Q: What does r²SCAN molecular dynamics give for the recoil ejection of CuH from the surface of initially bare Cu(111), then modified (added H: 4.6 per nm²) (kick along the outward normal to the group CuH as a whole with ligands that it shared with its neighbours, which has 9 Cu-Cu, 1 Cu-H and 2 H-Cu bonds to the surface and whose Cu lies 0.91 Å below the highest atom, 0.66 nm² cell at 0 K, one trajectory after a recoil of 5.276 eV)?
A: The m(CuH) within the atomic spheres at t = 13.99 fs is 0.00 μB, the m(CuH) within the atomic spheres at t = 27.17 fs is 0.00 μB, the m(CuH) within the atomic spheres at t = 40.34 fs is 0.00 μB, the m(CuH) within the atomic spheres at t = 57.94 fs is 0.00 μB, the m(CuH) within the atomic spheres at t = 75.54 fs is 0.00 μB and the m(CuH) within the atomic spheres at t = 102.15 fs is 0.00 μB.